DFT results

Within DFT-LDA, 1T-CrTe2 (P-3m1) is found to have a density of states within about 0.4 eV of the Fermi level of 0.550 states/eV per atom, a spin polarisation near the Fermi level of 50.53 %, a largest spin moment on one atom of 2.325 μB, a magnetocrystalline anisotropy per volume (positive for an easy axis) of -1.740 MJ/m³ and an orbital moment of the most magnetic element of -0.004 μB.
Within MACE-MPA-0 (machine-learned potential), Rh6FeIr (P-3m1) (superlattice period 2 + 2) is found to have a formation energy of -0.02 eV per atom.